Calculated properties

Task: estimate the optB88-vdW result for a neutral missing Pd atom (site 3 of 5) in NbPd14Zn (P4/mmm, No. 123) (calculated in a cell of 32 atoms).
Answer: DOS near E_F (about ±0.4 eV) 1.015 states/eV per atom

Q: What does HSE06 give for a neutral C interstitial in ScAg3Al2 (P63/mmc) (36-atom cell)?
A: The DOS near E_F (about ±0.4 eV) is 0.294 states/eV per atom.